orthorhombic ZrTi2N3 (Immm, no. 71), -3% biaxial strain in (001), no Poisson relaxation by PBE → electronic DOS in a window of about ±0.2 eV centered on the Fermi energy 0.402 states/eV per atom, total energy per atom referenced to zero strain 40.87 meV per atom, average in-plane stress (tensile positive) -21.94 GPa
CuGaO2 (Cmc21) by rev-vdW-DF2 → electronic DOS in a window of about ±0.2 eV centered on the Fermi energy 0.388 states/eV per atom
tetragonal ordered InP0.5As0.5 (P-4m2, no. 115), (110)-plane biaxial strain: +0.8% by GFN1-xTB (tight binding) → total energy per atom referenced to zero strain 0.627 meV per atom, average in-plane stress (tensile positive) 0.467 GPa
orthorhombic InAl2As3 (C222, no. 21), +1.6% uniaxial strain parallel to [010] by HSE06@PBE → computed smallest direct gap 1.745 eV